Simulation summary

Within r2SCAN+rVV10, tetragonal (P4mm) BaTiO3(001) sandwiched between SrO-terminated SrRuO3(001) electrodes under short-circuit conditions (25 cation planes thick, ending in TiO2, cubic perovskite SrRuO3 strained to fit the film, abrupt single-domain model, at the interface that the polarization points toward) (remark: not checked against measurements) is found to have an areal density of contacts from the film's Ti to the electrode's O of 6.4 per nm², a shortest length of contacts from the film's Ti to the electrode's O of 1.83 Å, a mean length of contacts from the film's Ti to the electrode's O of 1.83 Å, an areal density of contacts from the film's O to the electrode's Sr of 25.4 per nm², a shortest length of contacts from the film's O to the electrode's Sr of 2.81 Å and a mean length of contacts from the film's O to the electrode's Sr of 2.81 Å.